Calculated properties

a-HfO2 (6.7 F/nm²), surface Hf atom (bonded to 5 O and F, and to F of the adsorbate; 3.2 Å below the adsorbate-free surface's top heavy atom) beside reacted ClF3 (split into ClF2 (on Hf) and F (on Hf)), adsorption density 0.84 nm⁻²
functional: r2SCAN on r2SCAN+rVV10 geometries
remark: one small patch, and a learned potential made the glass; the surface is metastable, as it has a lower form; other products may be lower
ground-state partial charge on Hf from Bader analysis: 2.71 e
atoms-in-molecules (AIM) charge on Hf with the core vacancy present and its charge counted: 2.87 e